Within r2SCAN, Cu15Ta3Nb2S20 (P-42m) is found to have an E_f of -0.72 eV per atom.

TlMnCl₄ (#66) was studied in r²SCAN+U+rVV10, where its electron effective mass along the c axis equals 1.8 m0.

Within r2SCAN, CaCu₄In₈ (#139) is found to have a Cu 3d orbital occupancy per atom of 9.8, a normalized first moment of the occupied Cu 3d projected density of states about EF of -3.43 eV, an In 5s orbital occupancy per atom of 1.2, a normalized first moment of the occupied In 5s projected density of states about EF of -5.83 eV, an In 5p orbital occupancy per atom of 2.3 and a normalized first moment of the occupied In 5p projected density of states about EF of -3.80 eV.

Ni₅Ga₄Al (#123) was studied in r2SCAN, where its incompressibility equals 178 GPa.

Within r2SCAN, BaPdAg₂ (#63) is found to have a lightness in the CIE L*a*b* color space of 73, a CIELAB a* of 3, a CIELAB yellow-blue coordinate b* of 4 and a CIELAB chroma C* of 5.

Within r²SCAN+rVV10, PbBrCl (Pnma) is found to have a calculated volume deformation potential of the minimum direct band gap of -0.85 eV and a B of 35.7 GPa.

Within r²SCAN+rVV10, KIBr₆ (#1) is found to have an E_f of -0.51 eV per atom.

Within r2SCAN, the 193Ir Mössbauer spectrum of Ti₃Ir (#225) is found to have an iridium isomer shift referenced to metallic iridium of 1.72 mm/s.